* MoPdPt4 (C2/m): r2SCAN bare Drude plasma energy 4.52 eV, unscreened plasma energy (minimum over polarisation directions) 3.96 eV, −ε1/ε2 at 633 nm 0.17, solar-weighted absorptance of an optically thick sample 29 %, visible light transmittance of a 10 nm film 9 %, width of the hyperbolic region 0.00 eV
* CaCu2GaAl (P4/nmm): r2SCAN g(EF) 0.43 per eV per atom
* ordered LiZrIrSn0.5Ge0.5 (P-4m2): r2SCAN theoretical smallest same-k valence-to-conduction gap with SOC 2.06 eV
* Cr2SeSCl2 (Pmm2): r2SCAN+SOC magnetocrystalline anisotropy coefficient 0.12 MJ/m³, magnetic anisotropy energy (MAE) 0.048 meV per magnetic atom, spin magnetization 0.56 T
* BaMg3Cu (Pm-3m): r2SCAN Drude plasma frequency 3.08 eV, Fermi-surface rms average of vF 5.45 ×10⁵ m/s, ρλ 31.4 ×10⁻¹⁶ Ω m², current spin polarisation P 56 %
* ScRuIrGa (Pmmm), 99Ru Mössbauer spectrum: r2SCAN ruthenium isomer shift referenced to metallic ruthenium -0.47 mm/s, Ru quadrupole coupling constant 0.27 mm/s, electric field gradient Vzz at Ru 3.54 ×10²¹ V/m², electric field gradient asymmetry η at the ruthenium nucleus 0.86
* Sr2CeHfAs4 (P2/m): r2SCAN+rVV10 avg. Bader charge (Sr) 1.41 e, avg. Bader charge (Ce) 1.65 e, avg. Bader charge (Hf) 1.89 e, avg. Bader charge (As) -1.59 e
* Fe5Co3 (C2/m): r2SCAN worst-axis ρ0λ 10.3 ×10⁻¹⁶ Ω m², current spin polarisation P 72 %